Calculated properties

formula & space group & case & functional & remark & result & measured \\
\hline
CoNiAl2 & P4mm & - & MACE-MPA-0 (machine-learned potential) & - & volume 12 Å3/atom & - \\
trigonal SnGe$_3$O$_8$ & P3m1, no. 156 & lattice parameters set to SnSi$_3$O$_8$ values & GGA-PBE & - & average electron effective mass 0.47 m_e & - \\
monoclinic WGeSi$_2$O$_8$ & C2/m, no. 12 & - & GGA-PBEsol & - & ⟨d$_{NN}$⟩ (W site, 6-fold coordination) 1.972 angstrom & - \\
monoclinic Ge$_2$BiSb$_3$Te$_8$ & Cm, no. 8 & - & GGA-PBE & doubtful: it includes the strain energy of another functional's geometry & formation energy from the elements 0.0 eV/atom & - \\
Ca3ZrTi2O9 & P4/mmm & - & rigid-ion Morse (force field) & - & Hill shear modulus 103.8 GPa; E$_{VRH}$ 261.0 GPa; C11 349.6 GPa; C12 89.14 GPa; C13 97.08 GPa; C33 348.6 GPa & - \\
wurtzite CdSe & - & - & WC & - & hole effective mass m$_h$* harmonically averaged over directions 0.160 m_e & hole mass = 0.6 m_e (density-of-states) \\
orthorhombic KRbS$_3$ & Cmc2$_1$, no. 36 & -3% [001] uniaxial strain & GGA-PBEsol & - & strain energy 1.615 meV atom⁻¹; σ (uniaxial, tension positive) -0.609 GPa & - \\
hexagonal CoBN$_2$ & P$\bar{6}$m2, no. 187 & - & rVV10 & doubtful & c-axis length 6.504 angstrom & - \\